Computed values

Task: estimate the r²SCAN+rVV10 result for a Hf atom (in Cl3Hf; bonded to 3 Cl, and to O of the surface) of the adsorbed product of the step O-H* + HfCl4 → O-HfCl3* + HCl on β-Si3N4(0001) with 6.0 OH and 6.0 NH per nm² (coverage 0.67 per nm²) (remark: the surface is metastable, as it has a lower form; the product may have lower forms).
Answer: Hf-Cl bond length (min) 2.31 Å, length of the longest hafnium–chlorine bond 2.33 Å, length of the Hf-O bond to the substrate 1.89 Å and vertical offset Δz from the highest non-H atom of the pre-adsorption surface 1.9 Å

Q: What does r²SCAN+rVV10 give for a Hf atom (in Cl3Hf; bonded to 3 Cl, and to 3 O of the surface) of the adsorbed product of the step O-H* + HfCl4 → O-HfCl3* + HCl on (0001)-oriented 4H-SiC with a single OH attached to every outermost silicon atom (coverage 1.02 per nm²) (remark: an idealized termination; the product may have lower forms)?
A: The Hf-Cl bond length (min) is 2.33 Å, the length of the longest hafnium–chlorine bond is 2.45 Å, the minimum Hf–O bond distance to the substrate is 1.97 Å, the maximum bond length r_max(Hf–O_surf) is 2.35 Å and the vertical offset Δz from the highest non-H atom of the pre-adsorption surface is 1.4 Å.

Task: estimate the r²SCAN+rVV10 result for a Hf atom (bonded to 4 Cl, and to 3 O of the surface) of intact adsorbed HfCl4 on Al2O3 (amorphous, 7.2 surface OH per nm²) (coverage 0.90 per nm²) (remark: one small patch, and a learned potential made the glass; the surface is metastable, as it has a lower form; a bond of the surface opens).
Answer: Hf-Cl bond length (min) 2.37 Å, length of the longest hafnium–chlorine bond 2.59 Å, minimum Hf–O bond distance to the substrate 2.19 Å, maximum bond length r_max(Hf–O_surf) 2.35 Å and vertical offset Δz from the highest non-H atom of the pre-adsorption surface 0.2 Å

Task: estimate the r²SCAN+rVV10 result for a Hf atom (in Cl3Hf; bonded to 3 Cl, and to Si of the surface) of the adsorbed product of the step Si-H* + HfCl4 → Si-HfCl3* + HCl on Si(110), with one H on each top Si atom (coverage 0.80 per nm²) (remark: the product may have lower forms).
Answer: Hf-Cl bond length (min) 2.30 Å, length of the longest hafnium–chlorine bond 2.31 Å, length of the Hf-Si bond to the substrate 2.67 Å and vertical offset Δz from the highest non-H atom of the pre-adsorption surface 2.7 Å

Task: estimate the r²SCAN+rVV10 result for a Hf atom (in Cl3Hf; bonded to 3 Cl, and to 3 Ru of the surface) of the adsorbed product of the step HfCl4 → HfCl3* + Cl* on bare Ru(0001) (coverage 0.99 per nm²) (remark: the product may have lower forms).
Answer: Hf-Cl bond length (min) 2.33 Å, length of the longest hafnium–chlorine bond 2.41 Å, minimum Hf–Ru bond distance to the substrate 2.53 Å, maximum bond length r_max(Hf–Ru_surf) 3.01 Å and vertical offset Δz from the highest non-H atom of the pre-adsorption surface 2.3 Å

Q: What does r²SCAN+rVV10 give for a Hf atom (bonded to 4 Cl, and to 2 O of the surface) of intact adsorbed HfCl4 on clean (-111) face of ZrO2 in the monoclinic phase (coverage 0.75 per nm²) (remark: partly dissociated, with a bond stretched by over 18%)?
A: The Hf-Cl bond length (min) is 2.34 Å, the length of the longest hafnium–chlorine bond is 2.74 Å, the minimum Hf–O bond distance to the substrate is 1.99 Å, the maximum bond length r_max(Hf–O_surf) is 2.10 Å and the vertical offset Δz from the highest non-H atom of the pre-adsorption surface is 1.3 Å.

Task: estimate the r²SCAN+rVV10 result for a Hf atom (bonded to 4 Cl, and to P of the surface) of intact adsorbed HfCl4 on pristine InP(110) (coverage 0.68 per nm²).
Answer: Hf-Cl bond length (min) 2.34 Å, length of the longest hafnium–chlorine bond 2.50 Å, length of the Hf-P bond to the substrate 2.53 Å and vertical offset Δz from the highest non-H atom of the pre-adsorption surface 1.9 Å

Q: What does r²SCAN+rVV10 give for a Hf atom (in Cl3Hf; bonded to 3 Cl, and to 3 N of the surface) of the adsorbed product of the step N-H* + HfCl4 → N-HfCl3* + HCl on TiN(111) with a complete NH monolayer at the would-be N positions (coverage 1.08 per nm²) (remark: an idealized termination; the product may have lower forms)?
A: The Hf-Cl bond length (min) is 2.41 Å, the length of the longest hafnium–chlorine bond is 2.47 Å, the minimum Hf–N bond distance to the substrate is 2.11 Å, the maximum bond length r_max(Hf–N_surf) is 2.29 Å and the vertical offset Δz from the highest non-H atom of the pre-adsorption surface is 1.5 Å.